Simulation summary

| Crystal | Symmetry | Functional | Result | observed |
|---|---|---|---|---|
| monoclinic Cu2SiS3 | Cc | r2SCAN | refractive indices for light polarised (at θ = 76° from z and φ = 180° from x) 2.770; refractive indices for light polarised (along b) 2.806; refractive indices for light polarised (at θ = 14° from z and φ = 0° from x) 2.850 | - |
| BaAu2GeSe2S2 | C2 | r2SCAN | refractive indices for light polarised (along b) 2.466; refractive indices for light polarised (at θ = 40° from z and φ = 0° from x) 2.575; refractive indices for light polarised (at θ = 50° from z and φ = 180° from x) 2.766 | - |
| KPrSiS4 | P21, monoclinic | r2SCAN and r2SCAN+rVV10 | refractive indices for light polarised (at θ = 3° from z and φ = 0° from x) 1.943; refractive indices for light polarised (along b) 2.147; refractive indices for light polarised (at θ = 87° from z and φ = 180° from x) 2.199 | - |
| soluble anhydrite (CaSO4) | P6222, hexagonal | r2SCAN | refractive indices for light polarised (across c) 1.507; refractive indices for light polarised (along c) 1.574 | refractive index = 1.5 (γ-anhydrite (soluble anhydrite, hexagonal), at 589 nm, in the basal plane, varies with preparation method and temperature), refractive index = 1.548 (γ (soluble anhydrite), hexagonal, at 589 nm, along c, may retain under 0.05 H2O) |
| Rb2Te2 | P-62m, hexagonal | r2SCAN and r2SCAN+rVV10 | refractive indices for light polarised (across c) 1.766; refractive indices for light polarised (along c) 2.400 | - |
| SiO2 | C222, orthorhombic | r2SCAN | refractive indices for light polarised (along a) 1.396; refractive indices for light polarised (along b) 1.384; refractive indices for light polarised (along c) 1.408 | SiO2 (quartz, P3121): refractive index = 1.553 (single crystal, at 450 nm, in the basal plane); SiO2 (α, P3121): refractive index = 1.544 (along c, n_infinity, electronic long-wavelength limit) |
| As2TeSe2 | R3m | r2SCAN and r2SCAN+rVV10 | refractive indices for light polarised (across c) 6.183; refractive indices for light polarised (along c) 4.232 | - |
| Ca2MgWN4 | Pmn21, orthorhombic | r2SCAN | refractive indices for light polarised (along a) 2.184; refractive indices for light polarised (along b) 2.133; refractive indices for light polarised (along c) 2.170 | - |
| defect chalcopyrite HgGa2Te4 | - | r2SCAN | refractive indices for light polarised (across c) 3.180; refractive indices for light polarised (along c) 3.144 | - |
| CaB2N2H10 | C2 | r2SCAN and r2SCAN+rVV10 | refractive indices for light polarised (at θ = 5° from z and φ = 180° from x) 1.653; refractive indices for light polarised (along b) 1.680; refractive indices for light polarised (at θ = 85° from z and φ = 0° from x) 1.696 | - |
| AgMg2AlS4 | I-42m | r2SCAN | refractive indices for light polarised (across c) 2.127; refractive indices for light polarised (along c) 2.069 | - |
| La3AgGeS7 | P63, hexagonal | r2SCAN | refractive indices for light polarised (across c) 2.590; refractive indices for light polarised (along c) 2.584 | - |
| Ca4Al6O12(SO4) | I-4 | r2SCAN | refractive indices for light polarised (across c) 1.573; refractive indices for light polarised (along c) 1.572 | Ca4Al6O12(SO4) (cubic, distorted sodalite type, I4132): refractive index = 1.569 (at 589 nm); Ca4Al6O12(SO4) (cubic): refractive index = 1.568 |
| PbSnTe2 | R3m | r2SCAN | refractive indices for light polarised (across c) 4.332; refractive indices for light polarised (along c) 4.713 | - |
| ScSbSe3 | R3m, rhombohedral | r2SCAN and r2SCAN+rVV10 | refractive indices for light polarised (across c) 3.715; refractive indices for light polarised (along c) 2.985 | - |
| Ga2GeSe | I-42d, tetragonal | r2SCAN | refractive indices for light polarised (across c) 3.476; refractive indices for light polarised (along c) 3.570 | - |
| SnP3O9 | P312, trigonal | r2SCAN | refractive indices for light polarised (across c) 1.533; refractive indices for light polarised (along c) 1.592 | - |
| MoO3 | Pc | r2SCAN | refractive indices for light polarised (at θ = 39° from z and φ = 180° from x) 2.180; refractive indices for light polarised (along b) 2.404; refractive indices for light polarised (at θ = 51° from z and φ = 0° from x) 2.426 | MoO3 (Pnma): refractive index = 2.3 |
| Ca4Bi6O13 | Amm2, orthorhombic | r2SCAN | refractive indices for light polarised (along a) 2.369; refractive indices for light polarised (along b) 2.160; refractive indices for light polarised (along c) 2.163 | - |
| KAl2(PO4)2F·4H2O | Pba2, orthorhombic | r2SCAN | refractive indices for light polarised (along a) 1.541; refractive indices for light polarised (along b) 1.545; refractive indices for light polarised (along c) 1.533 | refractive index = 1.53 (orthorhombic, at 589 nm, middle principal value), refractive index = 1.533 (orthorhombic, at 589 nm, greatest principal value) |
| SeF | P1, triclinic | r2SCAN | refractive indices for light polarised (at θ = 55° from z and φ = 92° from x) 1.850; refractive indices for light polarised (at θ = 36° from z and φ = −81° from x) 1.868; refractive indices for light polarised (at θ = 86° from z and φ = −175° from x) 2.595 | - |
| BaAg2SiSe3S | Cm, monoclinic | r2SCAN and r2SCAN+rVV10 | refractive indices for light polarised (at θ = 86° from z and φ = 180° from x) 2.380; refractive indices for light polarised (at θ = 4° from z and φ = 0° from x) 2.596; refractive indices for light polarised (along b) 2.612 | - |
| La2Cu2O2TeS | P4mm, tetragonal | r2SCAN | refractive indices for light polarised (across c) 2.779; refractive indices for light polarised (along c) 2.569 | - |
| InTe | R3m | r2SCAN | refractive indices for light polarised (across c) 2.962; refractive indices for light polarised (along c) 2.853 | - |